DFT results

| crystal | case | method | remark | substitutional Mg energy relative to the most stable Mg site there [eV] | energy of the Mg_Cu–V_Cu pair relative to the most stable Mg state there [eV] |
|---|---|---|---|---|---|
| Mg diffusion along the coincidence interface of Cu(111) with β-Si3N4(0001) | matched at 9:1 surface cells, rotated by 0°, Si3N4 strained by -0.3% and -0.3% | RPBE | the same calculation in r2SCAN missed its lab check; an idealized interface | 0.00 | 0.31 |